Computed values

r2SCAN gives a (101) slab of ScFeSi (Pnma) an E_surf of 1.71 J/m2.

r2SCAN gives a (0001) slab of Ba3Nb2O8 (R-3) an E_surf of 0.63 J/m2.

r²SCAN+U+rVV10 predicts that the (001) surface of Cu2ZnO4 (I41/amd) has an E_surf of 1.13 J/m2.

r2SCAN gives a (12-31) slab of Ca3Ga3TaSi2O14 (P321) an E_surf of 1.27 J/m2.

r²SCAN+rVV10 predicts that a (001) slab of GeIr2O6 (C2/m) has an E_surf of 1.36 J/m2.

r2SCAN gives a (10-12) slab of W2GaC (P6_3/mmc) an E_surf of 1.89 J/m2.

r2SCAN predicts that a (001) slab of CoBe3 (I4/mmm) has an E_surf of 2.68 J/m2.

r2SCAN gives a (0001) slab of LuYO3 (P3m1) an E_surf of 0.99 J/m2.

r2SCAN gives the (101) surface of Ca10AlTi8NbSi10O50 (P-1) an E_surf of 0.99 J/m2.

r²SCAN+rVV10 gives the (112) surface of SrGe2P2 (P42mc) (remark: perhaps lowered by a distortion) an E_surf of 0.91 J/m2.

r2SCAN predicts that a (11-23) slab of Mg2PdAl3 (R-3m) has an E_surf of 0.97 J/m2.

r²SCAN+rVV10 gives a (01-12) slab of CdI2-type MnI2 an E_surf of 0.23 J/m2.

r²SCAN+rVV10 predicts that a (100) slab of RuNbO4 (Cmmm) has an E_surf of 1.14 J/m2.

r2SCAN gives a (110) slab of Mn14FeGa (Cmmm) an E_surf of 1.69 J/m2.

r²SCAN+rVV10 gives a (121) slab of AgGaGeSe4 (I-4) an E_surf of 0.61 J/m2.

r2SCAN gives a (12-1) slab of Ag9Ge2O8(NO3) (P1) (remark: perhaps lowered by a distortion) an E_surf of 0.50 J/m2.